When Cu4HfY in P4/mmm is calculated with DFT-r2SCAN, the lattice constant a is 3.348 Å, the lattice constant c is 8.606 Å, the density is 8.976 g/cm³, the mean distance to the nearest neighbour is 2.679 Å and the shortest distance between two atoms is 2.623 Å.
When La substituting for Ba in BaAg2Sn2 in I4/mmm (1 in 5) is calculated with DFT-r2SCAN, the lattice constant a is 4.796 Å, the lattice constant c is 11.55 Å, the mean distance from the doped site to its 16 nearest neighbours is 3.696 Å and the change in volume per atom is -1.854 %.
We ran DFT-PBEsol on lithium replacing palladium in Fe2PdRh in P4/mmm (site fraction 1/8) and found that its lattice constant a is 2.685 Å, its lattice constant c is 7.101 Å, its mean distance from the doped site to its 12 nearest neighbours is 2.647 Å and its change in volume per atom is -0.684 %.
We ran DFT-PBEsol on lithium replacing magnesium in wurtzite MgTe in P6_3mc (x_Li = 12.5%) and found that its lattice constant a is 4.494 Å, its lattice constant c is 7.540 Å, its mean distance from the doped site to its 4 nearest neighbours is 2.728 Å and its change in volume per atom is -1.438 %.
When S substituting for C in alpha-Ta2C in P-3m1 (1 in 9) is calculated with DFT-r2SCAN, the lattice constant a is 3.144 Å, the lattice constant c is 4.958 Å, the mean distance from the doped site to its 6 nearest neighbours is 2.328 Å and the change in volume per atom is 2.465 %.
When arsenic replacing sulfur in C4HgMnN4S4 in I-4 (site fraction 1/8) is calculated with DFT-r2SCAN, the lattice constant a is 11.36 Å, the lattice constant c is 4.549 Å, the mean distance from the doped site to its nearest neighbour is 1.882 Å and the change in volume per atom is 2.997 %.
When magnesium replacing beryllium in BeLi2SiTe4 in I-4 (site fraction 1/4) is calculated with DFT-r2SCAN, the lattice constant a is 6.345 Å, the lattice constant c is 11.26 Å, the mean distance from the doped site to its 4 nearest neighbours is 2.752 Å and the change in volume per atom is 2.799 %.
When germanium replacing tin (site 1 of 2) in AgCu4Ni8Sn3 in Pmmm (site fraction 1/6) is calculated with DFT-r2SCAN, the lattice constant a is 3.824 Å, the lattice constant b is 6.884 Å, the lattice constant c is 7.641 Å, the mean distance from the doped site to its 12 nearest neighbours is 2.542 Å and the change in volume per atom is -1.465 %.
We ran DFT-r2SCAN on AlInTe3 in P2_1/c and found that its lattice constant a is 7.516 Å, its lattice constant b is 8.244 Å, its lattice constant c is 13.48 Å, its density is 4.977 g/cm³, its mean distance to the nearest neighbour is 2.665 Å and its β of the conventional cell is 123.0 °.
We ran DFT-PBEsol on titanium replacing molybdenum in lacunar spinel AlMo4S8 in F-43m (site fraction 1/8) and found that its lattice constant a is 9.681 Å, its mean distance from the doped site to its 9 nearest neighbours is 2.632 Å and its change in volume per atom is 0.568 %.
When rhenium replacing titanium in LN-type O3TiZn (site fraction 1/8) is calculated with DFT-r2SCAN, the lattice constant a is 5.100 Å, the lattice constant c is 13.74 Å, the mean distance from the doped site to its 3 nearest neighbours is 1.992 Å and the change in volume per atom is 0.593 %.
We ran DFT-r2SCAN on cobalt replacing rhodium in Ga3Rh2Sr2 in C2/m (site fraction 1/8) (remark: doubtful: the cells may differ in a second way, such as a distortion that only some of them made, so their differences needn't come from the stated change) and found that its lattice constant a is 11.12 Å, its lattice constant b is 3.958 Å and its lattice constant c is 7.659 Å.
When In substituting for Ge in wurtzite-stannite Cu2ZnGeS4 in Pmn21 (1 in 4) is calculated with DFT-r2SCAN, the lattice constant a is 7.447 Å, the lattice constant b is 6.525 Å, the lattice constant c is 6.211 Å, the mean distance from the doped site to its 4 nearest neighbours is 2.451 Å and the change in volume per atom is 1.809 %.
We ran DFT-PBEsol on Fe2MnNi5Pd4 in P4mm and found that its lattice constant a is 3.711 Å and its lattice constant c is 10.69 Å.
When a sheet of InGeTe3 is calculated with DFT-r2SCAN, the lattice constant a is 7.180 Å and the height between the outermost atoms is 3.796 Å.
When gallium replacing zinc (site 3 of 5) in MgO6Zn5 in Pm (site fraction 1/10) is calculated with DFT-r2SCAN, the lattice constant a is 5.587 Å, the lattice constant b is 3.237 Å, the lattice constant c is 7.904 Å, the mean distance from the doped site to its 4 nearest neighbours is 1.890 Å and the change in volume per atom is 0.984 %.
When Nb2MoRu in Fm-3m is calculated with DFT-r2SCAN, the lattice constant a is 6.373 Å.
When BrCsF2Sn in Cm is calculated with DFT-PBEsol, the lattice constant a is 7.022 Å, the lattice constant b is 7.132 Å and the lattice constant c is 6.022 Å.
We ran DFT-r2SCAN on selenium replacing tellurium (site 2 of 3) in a sheet of ordered MoS0.5Te1.5 (site fraction 1/18) and found that its lattice constant a is 3.451 Å, its lattice constant b is 5.963 Å, its height between the outermost atoms is 3.743 Å, its mean distance from the doped site to its 3 nearest neighbours is 2.539 Å and its change in area per atom is -0.588 %.
We ran DFT-PBEsol on MgSc3S in Pm-3m and found that its lattice constant a is 4.826 Å.
When I4Li2Mg in Cmmm is calculated with DFT-HSE06, the lattice constant a is 8.552 Å, the lattice constant b is 12.02 Å and the lattice constant c is 4.204 Å.
When boron replacing carbon in C2O6Ti in P2_1/c (x_B = 25%) is calculated with DFT-HSE06, the lattice constant a is 4.838 Å, the lattice constant b is 8.029 Å, the mean distance from the doped site to its 3 nearest neighbours is 1.359 Å and the change in volume per atom is 4.404 %.
When bismuth replacing tellurium (site 6 of 6) in ordered Mg0.5Cd0.5Te in Pmm2 (x_Bi = 8.33%) is calculated with DFT-r2SCAN, the lattice constant a is 4.601 Å, the lattice constant b is 4.540 Å, the lattice constant c is 19.92 Å, the mean distance from the doped site to its 4 nearest neighbours is 2.871 Å and the change in volume per atom is 0.593 %.
When Pd17TaTi9 in I4mm is calculated with DFT-r2SCAN, the lattice constant a is 9.679 Å and the lattice constant c is 8.876 Å.
We ran DFT-r2SCAN on phosphorus replacing silicon (site 3 of 8) in ordered Ge0.125Si0.875 in P-4m2 (x_P = 7.14%) and found that its lattice constant a is 3.876 Å, its lattice constant c is 21.52 Å, its mean distance from the doped site to its 4 nearest neighbours is 2.300 Å and its change in volume per atom is -1.189 %.
We ran DFT-r2SCAN on zinc replacing indium (site 1 of 4) in AlAs3In2 in P1 (site fraction 1/12) and found that its lattice constant a is 4.185 Å, its lattice constant b is 8.408 Å, its lattice constant c is 9.390 Å, its mean distance from the doped site to its 4 nearest neighbours is 2.458 Å and its change in volume per atom is -1.401 %.
When beta-O2Pb is calculated with DFT-r2SCAN, the lattice constant a is 4.984 Å and the lattice constant c is 3.407 Å. In experiments on it, a = 4.946, c = 3.379 Å (rutile).
When silicon replacing aluminum in AlFe2Mn in I4/mmm (site fraction 1/8) is calculated with DFT-PBEsol, the lattice constant a is 3.946 Å, the lattice constant c is 5.601 Å, the mean distance from the doped site to its 8 nearest neighbours is 2.370 Å and the change in volume per atom is -0.457 %.
We ran DFT-r2SCAN on AuSb in Fm-3m and found that its lattice constant a is 5.699 Å, its density is 11.44 g/cm³, its mean distance to the nearest neighbour is 2.850 Å and its shortest distance between two atoms is 2.850 Å.
When Si2Ti in C2/c is calculated with DFT-r2SCAN, the lattice constant a is 3.529 Å, the lattice constant b is 13.52 Å and the lattice constant c is 3.563 Å.
We ran DFT-r2SCAN on Mn substituting for Ir in BaIrNiSi2 in I-4m2 (1 in 5) and found that its lattice constant a is 3.946 Å, its lattice constant c is 12.81 Å, its mean distance from the doped site to its 4 nearest neighbours is 2.245 Å and its change in volume per atom is -1.155 %.
When Mg substituting for Cu in Cu2CdGeTe4 in I-42m (1 in 8) is calculated with DFT-r2SCAN, the lattice constant a is 6.237 Å, the lattice constant c is 12.11 Å, the mean distance from the doped site to its 4 nearest neighbours is 2.775 Å and the change in volume per atom is 2.673 %.